Simulation summary

| Compound | Space group | Case | Functional | Remark | Result |
|---|---|---|---|---|---|
| Ba2Cu2CoO2S2 | I4/mmm | at 3 GPa | PET-OMat-S (machine-learned potential) | doubtful: it relaxed to a cell whose proportions differ from the given one's by over 8% | volume 17.1 Å³ per atom |
| HfTi2S6 | P-31m | -1.5% biaxial strain in the (0001) plane, other dimensions held | HSE06+D3(BJ) | - | calculated band gap 0.63 eV |